## gas-phase dissociative ionization e⁻ + SnCl3(NEtMe) → SnCl3 + NEtMe⁺ (rearranged) + 2 e⁻
r2SCAN-D4//ωB97X-D3(BJ) results
remark: not checked against measurements
0 K thermochemical threshold energy: 7.55 eV

## dissociative attachment of a free electron to GaHI (gas phase, products GaI⁻ and H)
CCSD(T)//ωB97X-D3(BJ) results
remark: not checked against measurements
0 K thermochemical threshold energy: 0.53 eV

## dissociative attachment of a free electron to InCl2(OH) (gas phase, products InCl(OH)⁻ and Cl)
PBE0-D3(BJ)//ωB97X-D3(BJ) results
remark: not checked against measurements
0 K thermochemical threshold energy: 0.81 eV

## the gas-phase dissociative electron attachment e⁻ + Ba(OH)2 → Ba(OH)⁻ + OH
ωB97M-V//ωB97X-D3(BJ) results
remark: not checked against measurements
0 K thermochemical threshold energy: 3.92 eV

## gas-phase dissociative ionization e⁻ + TiCp(OH)2 → Ti(OH)2 + Cp⁺ + 2 e⁻
ωB97M-V//ωB97X-D3(BJ) results
remark: not checked against measurements
0 K thermochemical threshold energy: 12.32 eV

## the gas-phase ion-pair formation e⁻ + ICN → CN⁻ + I⁺ + e⁻, parent molecule: cyanogen iodide
PBE0-D3(BJ)//ωB97X-D3(BJ) results
remark: not checked against measurements
0 K thermochemical threshold energy: 9.96 eV

## dissociative ionization of gaseous Nb(OH)4 to Nb(OH)3⁺ + OH + 2e⁻ by electron impact
ωB97M-V//ωB97X-D3(BJ) results
remark: not checked against measurements
0 K thermochemical threshold energy: 10.77 eV

## gas-phase ion-pair formation e⁻ + AlMe3(OH2) → AlMe3⁻ + H2O⁺ + e⁻
CCSD(T)//ωB97X-D3(BJ) results
remark: not checked against measurements
0 K thermochemical threshold energy: 13.24 eV